DFT results

compound	symmetry	system	method	remark	result	expt.
Mg₂SiGeO₆	P1	+0.75% uniaxial strain along [001]	PET-OMat-S (machine-learned potential)	-	cell volume per atom 11.3 A^3/atom	-
PtAu2Ni4	Cmmm	-	PBEsol	-	magnetic moment per atom 0.39 μ_B/atom	-
CH₂ClI	Pna2₁	+1% biaxial strain in the (001) plane, other dimensions held	LDA	-	theoretical energy gap 3.52 eV	-
Hf3VTe8	R-3m	-	r²SCAN+D3(BJ)	-	DOS spin polarization near EF 50.99 %	-
CdGeP₂	P-4m2	on the lattice of CdSnP2	BLYP	-	density of states within about 0.2 eV of the Fermi energy 0.237 states/eV per atom; mean Fermi velocity ⟨vF⟩ 2.876 10⁵ m/s	-
Ti₂NbGa₂	P4/mbm	-	LAK	doubtful: it includes the strain energy of another functional's geometry	heat of formation -0.41 eV per atom	-
CuHg₂GaS₄	Fmm2	-	SevenNet-l3i5 (machine-learned potential)	-	cell volume per atom 22.8 A^3/atom	-
Sr₂FeAsO₆	I4/m	spins alternating (101) planes	GW (G₀W₀@r²SCAN)	-	589 nm extinction coefficient 0.000	-
Au₄Ag₃CdIn	P-1	P-1 order with 67% unlike pairs	PET-OMat-S (machine-learned potential)	-	cell volume per atom 18.6 A^3/atom	-
MoS₃	Pnma	+1.2% biaxial strain in the (001) plane	rev-vdW-DF2	-	me* 1.16 m0	-
Ag2SiSe3	Cc	at 6 GPa	HSE06	-	theoretical direct gap Eg,dir 2.378 eV	-
VWTa₂C₄	R-3m	-	MACE-MPA-0 (machine-learned potential)	-	compression modulus 347 GPa	-
Fe₂Ni₃Cu	P4/mmm	+1.5% biaxial strain in the (110) plane	PBEsol	-	density of states within about 0.2 eV of the Fermi energy 0.754 states/eV per atom; DOS spin polarization near EF -39.99 %; highest spin moment of any atom 2.528 μB; ΔE vs. the undeformed cell 3.034 meV atom⁻¹; avg. in-plane stress (+ = tension) 2.832 GPa	-
MnGaGe	P4/nmm	-2% biaxial strain in the (001) plane	PBEsol+DMFT	-	maximum PM-phase persistent d-shell moment 1.834 μB; highest instantaneous on-site magnetic moment of the d electrons 2.516 μB	-
Mg2RuAl	P63/mmc	-	LAK	-	density of states within about 0.2 eV of the Fermi energy 0.477 states/eV per atom	-
BeSnPSb	Cc	-	PET-OMAD-S (machine-learned potential)	without LO-TO splitting	highest optical phonon frequency at Γ 590 cm-1	-
Fe₂Co₃Pt₂Ni	Pmm2	-	PBEsol	-	heat of formation -0.02 eV per atom	-
C2H10BN	P21/c	-	B1WC	-	theoretical energy gap 7.73 eV	-
InSb₅Te₉	P3m1	-	BEEF-vdW	-	heat of formation -0.14 eV per atom	-
MoGe₂	P6₂22	+0.75% biaxial strain in the (0001) plane	r2SCAN	-	lattice parameter a 4.842 Å; unit-cell edge length c 6.734 Å; D_calc 8.790 g/cm^3; average nearest-neighbour interatomic distance 2.644 Å; minimum distance from Mo to its nearest neighbors 2.644 Å; maximum distance from Mo to its first-shell neighbors 2.796 Å	unstrained MoGe2 (β, MoSi2 type, I4/mmm): density 8.91 g/cm³ (X-ray)
PbZrO₃	R-3	-	r2SCAN	-	D_calc 6.672 g/cm^3; average nearest-neighbour interatomic distance 2.134 Å; lattice parameter a 5.561 Å	PbZrO3 (Pbam): density 8.3 g/cm³
C₈H₁₂	C2/c	at 4 GPa	HSE06+D3(BJ)	-	me* 1.05 m0	-
TiPtO₄	C2/m	-	rev-vdW-DF2	without LO-TO splitting	highest optical phonon frequency at Γ 594 cm-1	-
MnFePtPd	Imm2	-	MACE-MPA-0 (machine-learned potential)	-	cell volume per atom 14.5 A^3/atom	-